Calculated properties

r2SCAN run on Sc6CoBi2 (#189) finished: heat of formation = -0.50 eV atom⁻¹
r2SCAN run on Ti2Ta2Rh (#139) finished: heat of formation = -0.35 eV atom⁻¹
r2SCAN run on Sr5Ti2N6 (#2) finished: heat of formation = -1.30 eV atom⁻¹
r2SCAN+rVV10 run on RbScSe2 (P63/mmc) finished: heat of formation = -1.87 eV atom⁻¹
r2SCAN run on HgAt2O6 (#4) finished: heat of formation = -0.38 eV atom⁻¹
r2SCAN+U run on Tutton salt Rb2Mn(SO4)2·6H2O finished: heat of formation = -1.48 eV atom⁻¹
r2SCAN+rVV10 run on K3CeCu2Cl9 (C2/m) finished: heat of formation = -1.86 eV atom⁻¹
r2SCAN run on Nb2V3Ru (#166) finished: heat of formation = -0.25 eV atom⁻¹
r2SCAN run on Mg2NiAuN (P4/mmm) finished: heat of formation = -0.49 eV atom⁻¹
r2SCAN+rVV10 run on C13H7Cl3O2 (#2) finished: heat of formation = -0.17 eV atom⁻¹
r2SCAN run on CuCo4InSe8 (#216) finished: heat of formation = -0.38 eV atom⁻¹
r2SCAN+rVV10 run on Cs3ReCl8 (#186) finished: heat of formation = -1.62 eV atom⁻¹